{"formula": "Au2O3Se3S", "sg": "C2/m", "xc": "r²SCAN+rVV10", "formation energy [eV per atom]": -0.57}
{"formula": "Bi6IrO12", "sg": "R-3, #148", "xc": "HSE06", "remark": "the magnetic order is undecided", "largest atomic moment [μB]": 1.14, "magnetisation [T]": 0.00, "lead of parallel spins over the best other order [meV per magnetic atom]": -29}
{"formula": "BaSr3Ti2Tc2O12", "sg": "P4/mmm", "xc": "r2SCAN", "volume [Å³ per atom]": 12.3}
{"formula": "Cu4Si3", "sg": "I4/mmm, #139", "xc": "r2SCAN", "formation energy [eV per atom]": 0.13}
{"formula": "In3NbS6", "sg": "P3m1", "xc": "r²SCAN+rVV10", "remark": "the magnetic order is undecided", "largest atomic moment [μB]": 0.41, "magnetisation [T]": 0.03, "size of the spin polarisation at Fermi level [%]": 78, "lead of parallel spins over the best other order [meV per magnetic atom]": 0.0}
{"formula": "Ba4CuN3", "sg": "P2/m, #10", "xc": "r²SCAN+rVV10", "calculated band gap [eV]": 0.00}
{"formula": "SrO", "sg": "P63/mmc, #194", "xc": "r2SCAN", "shear modulus [GPa]": 26, "Young's modulus [GPa]": 70, "observed": "SrO (cubic, Fm-3m): Young's modulus = 143 GPa (293 K, polycrystal average from single-crystal data); SrO (rock salt, Fm-3m): shear modulus = 59.1 GPa (single crystal, 298 K, Hill average from single-crystal constants, ultrasonic pulse)"}
{"formula": "Cu3ZnO4", "sg": "P-4m2", "xc": "PET-OMat, harmonic, on a structure that the potential relaxed and DFT didn't", "lowest optical phonon at Γ (negative if imaginary) by a learned potential [cm⁻¹]": 5, "highest phonon at Γ without the LO shift by a learned potential [cm⁻¹]": 603, "lowest phonon among the waves that double the cell (negative if imaginary) by a learned potential [cm⁻¹]": 2, "most imaginary phonon (negative, or 0 if there is none) by a learned potential [cm⁻¹]": 0, "top of the phonon spectrum by a learned potential [cm⁻¹]": 603, "mean phonon frequency by a learned potential [cm⁻¹]": 295}
{"formula": "Mo3MnC2", "sg": "Pc", "case": "double counting: fixed, bands: r2scan, kelvin: 600", "xc": "r²SCAN+DMFT at 600 K with a fixed double counting", "magnetic ions' share of the states at the poorer edge of the gap by DMFT, taken as 0 if there is no gap or a wide band sets it [%]": 0.00}
{"formula": "MgZrAs2Se6", "sg": "P-1, #2", "xc": "r²SCAN+rVV10", "net magnetic moment [μB per atom]": 0.00}
{"formula": "HfTi8PbSi2C6", "sg": "P3m1, #156", "xc": "r2SCAN", "formation energy [eV per atom]": -0.85}
{"formula": "Nd2CuAlO6", "sg": "P21/c, #14", "xc": "r2SCAN", "density [g/cm³]": 7.12, "energy above competing phases [meV/atom]": 47}
{"formula": "W4Tc", "sg": "P42/mmc", "case": "(110) surface", "xc": "r2SCAN", "surface energy [J/m²]": 3.70}
{"formula": "AlPO4", "sg": "Pnma, #62", "xc": "r2SCAN", "shear modulus [GPa]": 83, "Young's modulus [GPa]": 193, "observed": "AlPO4 (berlinite, P3121): shear modulus = 33 GPa (single crystal, 298 K, isotropic average)"}
{"formula": "GeF4", "sg": "I-43m, #217", "xc": "r2SCAN", "density [g/cm³]": 3.15, "energy above competing phases [meV/atom]": -601, "cohesive energy [eV/atom]": 4.01, "observed": "density = 3.148 g/cm³ (solid)"}
{"formula": "Be2(NO3)3F", "sg": "C2", "xc": "HSE06", "calculated least direct gap [eV]": 5.74}